crystal; space group; system; functional; remark; result
tetragonal W₂Ir₉Pt; P4/mmm; neutral tungsten-on-iridium antisite defect (site 3 of 4), 48 atoms/cell; PBEsol; -; density of electronic states g(E) within roughly 0.4 eV on either side of the Fermi level 0.693 states/eV per atom
orthorhombic LiO₃; Imm2; (100) slab, film thickness 4.1 Å; PBEsol; -; vacuum work function 5.2 eV
Zr2Zn2GaAl; P-6m2; (11-20) surface, 8.5 Å film; rev-vdW-DF2; -; vacuum work function 4.6 eV
orthorhombic ordered Si₁.₅Ge₀.₅C; Pmn2₁; -; PET-MAD-S 1.6 (machine-learned potential); without LO-TO splitting; ω_max(Γ) 833 cm⁻¹
Ga3Al4As7; R3; neutral As-on-Al antisite (site 2 of 2), 28-atom cell; PBEsol; -; "calculated largest Eg near the Fermi energy 0.437 eV; calculated HOMO-LUMO energy gap ΔEHL 0.437 eV"
tetragonal In₄N₂PAs; P4̄2m; neutral vacant indium site, 32 atoms/cell; r2SCAN; -; calculated HOMO-LUMO energy gap ΔEHL 0.000 eV
rhombohedral VMoMnFeAl; R3m; (112̄0) slab, film thickness 6.1 Å; HISS; -; density of electronic states g(E) within roughly 0.2 eV on either side of the Fermi level 0.411 states/eV per atom
tetragonal RhCo₂Pt; I4̄m2; (100) slab, film thickness 5.5 Å; optB88-vdW; -; "density of electronic states g(E) within roughly 0.2 eV on either side of the Fermi level 1.807 states/eV per atom; largest local magnetic moment (spin contribution) 1.916 Bohr magnetons"
rhombohedral Ga₄AlN₂P₃; R3m; -; PBEsol; -; volume 16 A^3/atom
zeta′-Au₅Sn; -; iron substitutional on gold (next to 9 Au and 3 Sn), 1-in-20 replacement; PET-OMat-S (machine-learned potential); -; substitution energy 0.8 eV
AgPbSeF; P4/nmm; (100) surface, 4.1 Å film; r2SCAN; -; IP 4.9 eV
trigonal Ti₂HfCN₂; P3̄m1; sulfur substitutional on nitrogen (site 3 of 3), 1-in-16 replacement; PBEsol; -; substitution energy 3.1 eV
orthorhombic ordered Al₀.₅In₀.₅N; Cmmm; -; LDA; doubtful: it includes the strain energy of another functional's geometry; E_mix (ref. AlN and InN, both P42/mnm) 37.98 meV per atom
monoclinic Ag₂CdSnSSe₃; Cm; tellurium substitutional on selenium (site 2 of 2), 1-in-12 replacement; LDA; doubtful: it includes the strain energy of another functional's geometry; substitution energy 0.3 eV
Mg2GeSiO6; P21/c; -; rigid-ion Morse (force field); -; volume 9 A^3/atom
rhombohedral Cd₅Zn₃S₆Te₂; R3m; neutral vacant tellurium site (site 1 of 2), 48-atom supercell, referenced to the pure elements; PBEsol; -; E_form 0.6 eV